First-principles data

At the RPBE on rescaled r2SCAN geometries level, oxygen trapped by the niobium vacancy in NbSi2 (space group P6222, hexagonal) (remark: not checked against measurements) shows a log₁₀(N_vac/N_host) for a trapped O fraction of 0.5 at T = 100 °C of -22.3, a log₁₀(N_vac/N_host) for a trapped O fraction of 0.5 at T = 400 °C of -12.7 and a log₁₀(N_vac/N_host) for a trapped O fraction of 0.5 at T = 800 °C of -8.3.